* monoclinic zirconia, chlorine at the oxygen position complexed with magnesium at the zirconium position, charge 0, spin 1/2, on the O site with 3 Zr at a mean 2.09 Å, about C1 symmetry, nucleus: O with 2 Zr at 2.14 to 2.15 Å and 1 Mg at 2.33 Å, with the most spin: r²SCAN on HSE06 geometries (remark: this charge is never the stable one; in a test radical the isotropic part was over 25% off the all-electron value) a_iso(¹⁷O) -87.6 MHz, anisotropic part b of the ¹⁷O hyperfine interaction (A∥ = a_iso + 2b) -110 MHz
* sapphire (alumina), chlorine at the oxygen position complexed with zirconium at the aluminum position, charge +1, spin 1/2, about C1 symmetry, nucleus: O with 3 Al at 1.83 to 1.95 Å and 1 Zr at 2.09 Å, 2.09 Å from the atom with the most spin: DD-PBE0 on HSE06 geometries a_iso(¹⁷O) -5.16 MHz, anisotropic part b of the ¹⁷O hyperfine interaction (A∥ = a_iso + 2b) -5.61 MHz, electric quadrupole interaction constant eQV_zz/h of O-17 -2.59 MHz, ∫(ρ↑ − ρ↓) dV over the atom's Voronoi cell 0.059 electrons
* monoclinic hafnium oxide, lanthanum at the hafnium position complexed with niobium at the hafnium position, charge +2, spin 1, about C1 symmetry, nucleus: O with 1 O at 2.09 Å and 4 Hf at 2.20 to 2.51 Å, 8.06 Å from the atom with the most spin: DD-PBE0 on HSE06 geometries a_iso(¹⁷O) -35.6 MHz, anisotropic part b of the ¹⁷O hyperfine interaction (A∥ = a_iso + 2b) -38.9 MHz, electric quadrupole interaction constant eQV_zz/h of O-17 -7.41 MHz, ∫(ρ↑ − ρ↓) dV over the atom's Voronoi cell 0.478 electrons